According to HSEsol, Li<sub>2</sub>GaVO<sub>4</sub> [I-4] has a stiffness matrix element C44 of 66.78 GPa, a maximum atom-resolved spin moment of 1.575 μ_B, a Hill-averaged Poisson ratio of 0.316, an isotropic aggregate V<sub>P</sub> of 6.219 km s⁻¹, a polycrystalline shear wave velocity of 3.223 km s⁻¹ and a Θ<sub>D</sub> (elastic) of 485.8 K.
According to HSE, Hf<sub>2</sub>TiN<sub>2</sub> [R-3m] has a stiffness matrix element C44 of 139.2 GPa, a Hill-averaged Poisson ratio of 0.226, an isotropic aggregate V<sub>P</sub> of 6.134 km s⁻¹, a polycrystalline shear wave velocity of 3.648 km s⁻¹ and a Θ<sub>D</sub> (elastic) of 512.6 K.
At the PET-MAD-S 1.6+D3(BJ) (machine-learned potential) level, Al<sub>8</sub>P<sub>4</sub>As<sub>3</sub>Sb [P3m1] shows a stiffness matrix element C44 of 33.73 GPa, a Hill-averaged Poisson ratio of 0.268, a Vickers hardness (empirical model) of 6.098 GPa, an isotropic aggregate V<sub>P</sub> of 6.293 km s⁻¹, a polycrystalline shear wave velocity of 3.542 km s⁻¹ and a Θ<sub>D</sub> (elastic) of 417.9 K.
At the SevenNet-l3i5 (machine-learned potential) level, HfMnPt<sub>2</sub> [I4/mmm] shows a stiffness matrix element C44 of 63.39 GPa, a Hill-averaged Poisson ratio of 0.405, an isotropic aggregate V<sub>P</sub> of 3.408 km s⁻¹, a polycrystalline shear wave velocity of 1.359 km s⁻¹ and a Θ<sub>D</sub> (elastic) of 180.5 K.
At the MACE-MPA-0 (machine-learned potential) level, Ta<sub>5</sub>TiC<sub>3</sub> [P3m1] shows a stiffness matrix element C44 of 75.71 GPa, a Hill-averaged Poisson ratio of 0.317, an isotropic aggregate V<sub>P</sub> of 5.496 km s⁻¹, a polycrystalline shear wave velocity of 2.844 km s⁻¹ and a Θ<sub>D</sub> (elastic) of 396.4 K.
According to GGA-PBEsol, Ag<sub>2</sub>La<sub>3</sub>In [P4/mmm] has a stiffness matrix element C44 of 25.50 GPa, an isotropically averaged Drude plasma energy of 3.687 eV, a Drude ħω_p (ab-plane component) of 3.836 eV, a Drude plasma energy ħω_p along the c axis of 3.368 eV, a ⟨ρλ⟩ (orientational average) of 14.79 10⁻¹⁶ Ω m² and a basal-plane resistivity scaling figure of merit (ρ<sub>0λ</sub>) of 13.99 10⁻¹⁶ Ω m².
At the PET-MAD-S 1.6 (machine-learned potential) level, ZrPdIn<sub>5</sub> [P4/mmm] shows a stiffness matrix element C44 of 22.53 GPa, a Hill-averaged Poisson ratio of 0.365, an isotropic aggregate V<sub>P</sub> of 3.440 km s⁻¹, a polycrystalline shear wave velocity of 1.588 km s⁻¹ and a Θ<sub>D</sub> (elastic) of 189.3 K.
At the MACE-MPA-0 (machine-learned potential) level, V<sub>2</sub>NbNi [P4/mmm] shows a stiffness matrix element C44 of 31.07 GPa, a Hill-averaged Poisson ratio of 0.404, an isotropic aggregate V<sub>P</sub> of 5.436 km s⁻¹, a polycrystalline shear wave velocity of 2.180 km s⁻¹ and a Θ<sub>D</sub> (elastic) of 303.0 K.
At the PET-MAD-S 1.6 (machine-learned potential) level, Pb2CdSe2Te [P-3m1] shows a stiffness matrix element C44 of 26.79 GPa, a Hill-averaged Poisson ratio of 0.330, an isotropic aggregate V<sub>P</sub> of 3.091 km s⁻¹, a polycrystalline shear wave velocity of 1.558 km s⁻¹ and a Θ<sub>D</sub> (elastic) of 169.6 K.
At the SevenNet-0 (machine-learned potential) level, BaSr<sub>3</sub>Cl<sub>4</sub>I<sub>4</sub> [I4mm] (remark: doubtful: the cell is unstable against strain in DFT) shows a stiffness matrix element C44 of 7.05 GPa, a Hill-averaged Poisson ratio of 0.347, an isotropic aggregate V<sub>P</sub> of 3.182 km s⁻¹, a polycrystalline shear wave velocity of 1.540 km s⁻¹ and a Θ<sub>D</sub> (elastic) of 154.4 K.
According to PET-OMAD-S (machine-learned potential), SnCd<sub>3</sub>SeTe<sub>3</sub> [R3m] has a stiffness matrix element C44 of 28.13 GPa, a Hill-averaged Poisson ratio of 0.314, an isotropic aggregate V<sub>P</sub> of 3.408 km s⁻¹, a polycrystalline shear wave velocity of 1.773 km s⁻¹ and a Θ<sub>D</sub> (elastic) of 197.9 K.
At the GGA-PBEsol level, HfCuNiAl [F-43m] shows a stiffness matrix element C44 of 72.19 GPa, an isotropically averaged Drude plasma energy of 3.911 eV, a ⟨ρλ⟩ (orientational average) of 14.95 10⁻¹⁶ Ω m², a Hill-averaged Poisson ratio of 0.346, an isotropic aggregate V<sub>P</sub> of 4.923 km s⁻¹ and a polycrystalline shear wave velocity of 2.387 km s⁻¹.
According to SevenNet-l3i5+D3(BJ) (machine-learned potential), YGaO<sub>2</sub>S [P4mm] has a stiffness matrix element C44 of 33.71 GPa, a Hill-averaged Poisson ratio of 0.286, an isotropic aggregate V<sub>P</sub> of 5.852 km s⁻¹, a polycrystalline shear wave velocity of 3.203 km s⁻¹ and a Θ<sub>D</sub> (elastic) of 428.2 K.
According to GGA-PBEsol, K<sub>2</sub>CdHgSb<sub>2</sub> [P-6m2] has a stiffness matrix element C44 of 9.83 GPa, a Hill-averaged Poisson ratio of 0.241, an isotropic aggregate V<sub>P</sub> of 2.894 km s⁻¹, a polycrystalline shear wave velocity of 1.692 km s⁻¹ and a Θ<sub>D</sub> (elastic) of 172.7 K.
At the MACE-MPA-0 (machine-learned potential) level, BaMgAuAg [R3m] shows a stiffness matrix element C44 of 13.97 GPa, a Hill-averaged Poisson ratio of 0.270, an isotropic aggregate V<sub>P</sub> of 2.813 km s⁻¹, a polycrystalline shear wave velocity of 1.579 km s⁻¹ and a Θ<sub>D</sub> (elastic) of 171.2 K.
At the PET-OMat-S (machine-learned potential) level, ZrNiAuAl [P-3m1] shows a stiffness matrix element C44 of 56.60 GPa, a Hill-averaged Poisson ratio of 0.325, an isotropic aggregate V<sub>P</sub> of 4.764 km s⁻¹, a polycrystalline shear wave velocity of 2.425 km s⁻¹ and a Θ<sub>D</sub> (elastic) of 316.1 K.
According to MACE-MPA-0 (machine-learned potential), ZrAgIn<sub>2</sub> [P4/mmm] has a stiffness matrix element C44 of 59.54 GPa, a Hill-averaged Poisson ratio of 0.275, an isotropic aggregate V<sub>P</sub> of 4.222 km s⁻¹, a polycrystalline shear wave velocity of 2.351 km s⁻¹ and a Θ<sub>D</sub> (elastic) of 281.3 K.
At the PET-OMat-S (machine-learned potential) level, LaRhGe [P-6m2] shows a stiffness matrix element C44 of 10.10 GPa and a Hill-averaged Poisson ratio of 0.457.
According to GGA-PBEsol, CaSnS<sub>2</sub> [P4/mmm] has a stiffness matrix element C44 of 18.82 GPa, a Hill-averaged Poisson ratio of 0.272, an isotropic aggregate V<sub>P</sub> of 5.143 km s⁻¹, a polycrystalline shear wave velocity of 2.877 km s⁻¹ and a Θ<sub>D</sub> (elastic) of 334.8 K.
According to PET-MAD-S 1.6 (machine-learned potential), MgSc<sub>2</sub>Zr [P4mm] has a stiffness matrix element C44 of 45.79 GPa, a Hill-averaged Poisson ratio of 0.303, an isotropic aggregate V<sub>P</sub> of 4.928 km s⁻¹, a polycrystalline shear wave velocity of 2.619 km s⁻¹ and a Θ<sub>D</sub> (elastic) of 302.5 K.
At the PET-OMat-S (machine-learned potential) level, ZrTaV<sub>2</sub>Ge<sub>2</sub> [P4mm] shows a stiffness matrix element C44 of 94.79 GPa and a Hill-averaged Poisson ratio of 0.358.
According to SevenNet-l3i5 (machine-learned potential), NaLuSb2O6 [R3] has a stiffness matrix element C44 of 29.32 GPa, a Hill-averaged Poisson ratio of 0.231, an isotropic aggregate V<sub>P</sub> of 4.012 km s⁻¹, a polycrystalline shear wave velocity of 2.372 km s⁻¹ and a Θ<sub>D</sub> (elastic) of 320.7 K.
At the GGA-PBEsol level, Y<sub>3</sub>Al [Pm-3m] shows a stiffness matrix element C44 of 41.21 GPa, a Hill-averaged Poisson ratio of 0.229, an isotropic aggregate V<sub>P</sub> of 4.631 km s⁻¹, a polycrystalline shear wave velocity of 2.747 km s⁻¹ and a Θ<sub>D</sub> (elastic) of 305.2 K.
According to PET-MAD-S 1.6 (machine-learned potential), KBrCl<sub>2</sub> [P6<sub>3</sub>/mmc] has a stiffness matrix element C44 of 0.34 GPa and a Hill-averaged Poisson ratio of 0.445.